Calculated properties

At the r²SCAN level, tetragonal copper iron diselenide (space group P-42m) (temp. 300 K) shows a median heat-carrier MFP of 79 nm, a median heat-carrier speed of 1.9 km s⁻¹ and a median phonon lifetime (heat-carrying modes) of 40 ps.
At the r²SCAN level, monoclinic Ba5Bi2O10 (space group Cc) (temp. 300 K) shows a median heat-carrier MFP of 8.9 nm, a median heat-carrier speed of 1.6 km s⁻¹ and a median phonon lifetime (heat-carrying modes) of 4.7 ps.
According to r²SCAN+rVV10, HfGeTe4 (space group Cmc21) (at 600 K) has a median heat-carrier MFP of 21 nm, a median heat-carrier speed of 1.6 km s⁻¹ and a median phonon lifetime (heat-carrying modes) of 13 ps.
At the r²SCAN level, monoclinic AlLa2O6Sc (space group P21/c) (temp. 600 K) shows a median heat-carrier MFP of 11 nm, a median heat-carrier speed of 3.1 km s⁻¹ and a median phonon lifetime (heat-carrying modes) of 3.5 ps.
According to r²SCAN, Sc2O2S (space group P63/mmc) (at 600 K) has a median heat-carrier MFP of 7.9 nm, a median heat-carrier speed of 3.9 km s⁻¹ and a median phonon lifetime (heat-carrying modes) of 2.2 ps.
At the r²SCAN level, trigonal BaBiO6Sb (space group P-31c) (temp. 600 K) shows a median heat-carrier MFP of 12 nm, a median heat-carrier speed of 2.2 km s⁻¹ and a median phonon lifetime (heat-carrying modes) of 5.7 ps.
According to r²SCAN, orthorhombic AlN2Sc (space group Pmc21) (temp. 600 K) has a median heat-carrier MFP of 30 nm, a median heat-carrier speed of 4.8 km s⁻¹ and a median phonon lifetime (heat-carrying modes) of 6.0 ps.
According to r²SCAN+rVV10, tetragonal AgAlSe4Sn (space group I-4) (temp. 600 K) has a median heat-carrier MFP of 26 nm, a median heat-carrier speed of 1.6 km s⁻¹ and a median phonon lifetime (heat-carrying modes) of 14 ps.
According to r²SCAN+rVV10, rhombohedral Sb3Se8V (space group R-3m) (temp. 600 K) has a median heat-carrier MFP of 28 nm, a median heat-carrier speed of 2.3 km s⁻¹ and a median phonon lifetime (heat-carrying modes) of 11 ps.
According to r²SCAN, tetragonal Be2SSe (space group P-4m2) (temp. 600 K) has a median heat-carrier MFP of 74 nm, a median heat-carrier speed of 3.6 km s⁻¹ and a median phonon lifetime (heat-carrying modes) of 18 ps.
At the r²SCAN level, ilmenite CdTiO3 (space group R-3) (at 300 K) shows a median heat-carrier MFP of 55 nm, a median heat-carrier speed of 3.3 km s⁻¹ and a median phonon lifetime (heat-carrying modes) of 15 ps.
At the r²SCAN level, Ca2LuNbO6 (space group P21/c) (at 600 K) shows a median heat-carrier MFP of 12 nm, a median heat-carrier speed of 3.2 km s⁻¹ and a median phonon lifetime (heat-carrying modes) of 2.8 ps.
According to r²SCAN+U, orthorhombic Ba3CoO9Ru2 (space group Cmcm) (temp. 300 K) has a median heat-carrier MFP of 23 nm, a median heat-carrier speed of 2.7 km s⁻¹ and a median phonon lifetime (heat-carrying modes) of 8.7 ps.
At the r²SCAN level, D024 Ni3Ti (temp. 300 K) shows a median heat-carrier MFP of 20 nm, a median heat-carrier speed of 2.8 km s⁻¹ and a median phonon lifetime (heat-carrying modes) of 8.8 ps.
At the r²SCAN level, monoclinic Al2As4Ca3 (space group C2/c) (temp. 300 K) shows a median heat-carrier MFP of 21 nm, a median heat-carrier speed of 2.7 km s⁻¹ and a median phonon lifetime (heat-carrying modes) of 7.0 ps.
According to r²SCAN, tetragonal CuGeMn2S4 (space group I-42m) (temp. 300 K) has a median heat-carrier MFP of 21 nm, a median heat-carrier speed of 2.0 km s⁻¹ and a median phonon lifetime (heat-carrying modes) of 9.3 ps.
At the r²SCAN level, monoclinic Ba3Cu2O10PtY2 (space group C2/m) (temp. 600 K) shows a median heat-carrier MFP of 11 nm, a median heat-carrier speed of 2.4 km s⁻¹ and a median phonon lifetime (heat-carrying modes) of 4.5 ps.
According to r²SCAN, Ca2Zr7O16 (space group R-3) (at 300 K) has a median heat-carrier MFP of 31 nm, a median heat-carrier speed of 4.0 km s⁻¹ and a median phonon lifetime (heat-carrying modes) of 5.8 ps.
According to r²SCAN+rVV10, cubic potassium thioarsenite (space group P213) (temp. 300 K) has a median heat-carrier MFP of 9.4 nm, a median heat-carrier speed of 1.9 km s⁻¹ and a median phonon lifetime (heat-carrying modes) of 3.7 ps.
According to r²SCAN, cubic As8Ga7In (space group F-43m) (temp. 600 K) has a median heat-carrier MFP of 110 nm, a median heat-carrier speed of 2.4 km s⁻¹ and a median phonon lifetime (heat-carrying modes) of 39 ps.
At the r²SCAN+U level, rhombohedral BaCo2O8P2 (space group R-3) (temp. 300 K) shows a median heat-carrier MFP of 16 nm, a median heat-carrier speed of 2.7 km s⁻¹ and a median phonon lifetime (heat-carrying modes) of 6.9 ps.
According to r²SCAN+rVV10, GaAlSbAs (space group R3m) (at 600 K) has a median heat-carrier MFP of 77 nm, a median heat-carrier speed of 2.5 km s⁻¹ and a median phonon lifetime (heat-carrying modes) of 32 ps.
According to r²SCAN, cubic Ba2O6VY (space group Fm-3m) (temp. 300 K) has a median heat-carrier MFP of 5.7 nm, a median heat-carrier speed of 3.1 km s⁻¹ and a median phonon lifetime (heat-carrying modes) of 2.3 ps.
At the r²SCAN+rVV10 level, trigonal nickel thiogallate (space group P-3m1) (temp. 600 K) shows a median heat-carrier MFP of 34 nm, a median heat-carrier speed of 2.8 km s⁻¹ and a median phonon lifetime (heat-carrying modes) of 11 ps.